formula  functional  remark  result
a single Nb adatom at an A step (with a square microfacet) of Re(0001)  transition-state theory on RPBE with r²SCAN+rVV10's prefactor  the same calculation in r2SCAN+rVV10 missed its lab check on barriers  hop frequency per pathway for crossing the descending step at 25 °C 0.030 s⁻¹; hop frequency per pathway for crossing the descending step at 100 °C 19 s⁻¹; hop frequency per pathway for crossing the descending step at 250 °C 30000 s⁻¹; hop frequency per pathway for crossing the descending step at 400 °C 1.7e+06 s⁻¹
single Mn adatom at a densely packed step edge of V(110)  transition-state theory on RPBE with PBEsol's prefactor  the same calculation in r2SCAN+rVV10 missed its lab check on barriers; functionals disagree on its spin  hop frequency per pathway for crossing the descending step at 25 °C 17000 s⁻¹; hop frequency per pathway for crossing the descending step at 100 °C 1.1e+06 s⁻¹; hop frequency per pathway for crossing the descending step at 250 °C 1.1e+08 s⁻¹; hop frequency per pathway for crossing the descending step at 400 °C 1.5e+09 s⁻¹
a single Zn adatom at an A step (with a square microfacet) of Zn(0001)  transition-state theory on PBEsol with r²SCAN+rVV10's prefactor  the same calculation in r2SCAN+rVV10 missed its lab check on barriers; the prefactor is assumed, and may be tenfold off; only a scale, as the barrier is under 3 kT  hop frequency per pathway for crossing the descending step at 25 °C 5.6e+10 s⁻¹; hop frequency per pathway for crossing the descending step at 100 °C 9.5e+10 s⁻¹; hop frequency per pathway for crossing the descending step at 250 °C 1.7e+11 s⁻¹; hop frequency per pathway for crossing the descending step at 400 °C 2.4e+11 s⁻¹
single Ru adatom at a densely packed step edge of Pt(100)  transition-state theory on RPBE with r²SCAN+rVV10's prefactor  the same calculation in r2SCAN+rVV10 missed its lab check on barriers  hop frequency per pathway for crossing the descending step at 25 °C 1.5e-07 s⁻¹; hop frequency per pathway for crossing the descending step at 100 °C 0.0011 s⁻¹; hop frequency per pathway for crossing the descending step at 250 °C 30 s⁻¹; hop frequency per pathway for crossing the descending step at 400 °C 8500 s⁻¹
single Cu atom adsorbed at an A-type, square-microfaceted step of Os(0001)  transition-state theory on r²SCAN+rVV10  this method missed its lab check on barriers  hop frequency per pathway for crossing the descending step at 25 °C 4.9e+07 s⁻¹; hop frequency per pathway for crossing the descending step at 100 °C 4.3e+08 s⁻¹; hop frequency per pathway for crossing the descending step at 250 °C 5.1e+09 s⁻¹; hop frequency per pathway for crossing the descending step at 400 °C 2e+10 s⁻¹
single zirconium adatom at the B-type step edge, with its triangular microfacet, on titanium (0001)  transition-state theory on r²SCAN+rVV10 with PBEsol's prefactor  this method missed its lab check on barriers  hop frequency per pathway for crossing the descending step at 25 °C 4.9e-12 s⁻¹; hop frequency per pathway for crossing the descending step at 100 °C 2.6e-07 s⁻¹; hop frequency per pathway for crossing the descending step at 250 °C 0.065 s⁻¹; hop frequency per pathway for crossing the descending step at 400 °C 63 s⁻¹
single Al adatom at a densely packed step edge of Nb(110)  transition-state theory on r²SCAN+rVV10 with PBEsol's prefactor  this method missed its lab check on barriers; the program warned about an electronic state; the slab's magnetism may be an artefact  hop frequency per pathway for crossing the descending step at 25 °C 0.00018 s⁻¹; hop frequency per pathway for crossing the descending step at 100 °C 0.37 s⁻¹; hop frequency per pathway for crossing the descending step at 250 °C 2200 s⁻¹; hop frequency per pathway for crossing the descending step at 400 °C 270000 s⁻¹
single Cr adatom at a densely packed step edge of Au(100)  transition-state theory on PBEsol with r²SCAN+rVV10's prefactor  the same calculation in r2SCAN+rVV10 missed its lab check on barriers  hop frequency per pathway for crossing the descending step at 25 °C 3.4e-05 s⁻¹; hop frequency per pathway for crossing the descending step at 100 °C 0.092 s⁻¹; hop frequency per pathway for crossing the descending step at 250 °C 770 s⁻¹; hop frequency per pathway for crossing the descending step at 400 °C 110000 s⁻¹
single nickel adatom at the B-type step edge, with its triangular microfacet, on hafnium (0001)  transition-state theory on RPBE with PBEsol's prefactor  the same calculation in r2SCAN+rVV10 missed its lab check on barriers; the program warned about an electronic state  hop frequency per pathway for crossing the descending step at 25 °C 8.8e-10 s⁻¹; hop frequency per pathway for crossing the descending step at 100 °C 1.9e-05 s⁻¹; hop frequency per pathway for crossing the descending step at 250 °C 1.7 s⁻¹; hop frequency per pathway for crossing the descending step at 400 °C 930 s⁻¹
a single Ta adatom at a B step (with a triangular microfacet) of Ir(111)  transition-state theory on RPBE with r²SCAN+rVV10's prefactor  the same calculation in r2SCAN+rVV10 missed its lab check on barriers  hop frequency per pathway for crossing the descending step at 25 °C 0.00033 s⁻¹; hop frequency per pathway for crossing the descending step at 100 °C 0.53 s⁻¹; hop frequency per pathway for crossing the descending step at 250 °C 2300 s⁻¹; hop frequency per pathway for crossing the descending step at 400 °C 240000 s⁻¹
single Fe atom adsorbed at an A-type, square-microfaceted step of Cu(111)  transition-state theory on r²SCAN+rVV10  this method missed its lab check on barriers  hop frequency per pathway for crossing the descending step at 25 °C 1.0 s⁻¹; hop frequency per pathway for crossing the descending step at 100 °C 320 s⁻¹; hop frequency per pathway for crossing the descending step at 250 °C 220000 s⁻¹; hop frequency per pathway for crossing the descending step at 400 °C 8.5e+06 s⁻¹
single Zr atom adsorbed at an A-type, square-microfaceted step of Ag(111)  transition-state theory on r²SCAN+rVV10  this method missed its lab check on barriers; the adatom is metastable, as it's lower once it enters or rearranges the surface; functionals disagree on its spin  hop frequency per pathway for crossing the descending step at 25 °C 0.45 s⁻¹; hop frequency per pathway for crossing the descending step at 100 °C 150 s⁻¹; hop frequency per pathway for crossing the descending step at 250 °C 120000 s⁻¹; hop frequency per pathway for crossing the descending step at 400 °C 4.7e+06 s⁻¹
single Pd atom adsorbed at an A-type, square-microfaceted step of Rh(111)  transition-state theory on RPBE with PBEsol's prefactor  the same calculation in r2SCAN+rVV10 missed its lab check on barriers  hop frequency per pathway for crossing the descending step at 25 °C 29000 s⁻¹; hop frequency per pathway for crossing the descending step at 100 °C 1e+06 s⁻¹; hop frequency per pathway for crossing the descending step at 250 °C 6.3e+07 s⁻¹; hop frequency per pathway for crossing the descending step at 400 °C 6.1e+08 s⁻¹
single Au atom adsorbed at an A-type, square-microfaceted step of Pd(111)  transition-state theory on PBEsol  the same calculation in r2SCAN+rVV10 missed its lab check on barriers  hop frequency per pathway for crossing the descending step at 25 °C 180000 s⁻¹; hop frequency per pathway for crossing the descending step at 100 °C 4.3e+06 s⁻¹; hop frequency per pathway for crossing the descending step at 250 °C 1.6e+08 s⁻¹; hop frequency per pathway for crossing the descending step at 400 °C 1.2e+09 s⁻¹
single Sn atom adsorbed at an A-type, square-microfaceted step of Co(0001)  transition-state theory on RPBE  the same calculation in r2SCAN+rVV10 missed its lab check on barriers  hop frequency per pathway for crossing the descending step at 25 °C 4600 s⁻¹; hop frequency per pathway for crossing the descending step at 100 °C 200000 s⁻¹; hop frequency per pathway for crossing the descending step at 250 °C 1.5e+07 s⁻¹; hop frequency per pathway for crossing the descending step at 400 °C 1.7e+08 s⁻¹
single copper adatom at the B-type step edge, with its triangular microfacet, on ruthenium (0001)  transition-state theory on r²SCAN+rVV10 with PBEsol's prefactor  this method missed its lab check on barriers; the program warned about an electronic state; the slab's magnetism may be an artefact  hop frequency per pathway for crossing the descending step at 100 °C 18000 s⁻¹